Calculations on Rh2O3(II)-type gallium oxide with PBEsol yield a mean electron mass of 0.21 m_e. Measurements on Ga2O3 (β, C2/m) find an electron mass of 0.28 m_e.
With r²SCAN, we obtain for TaVSi₄ (P2) (+2% (100) biaxial strain) a density of states within about 0.4 eV of the Fermi level of 0.377 states/eV per atom.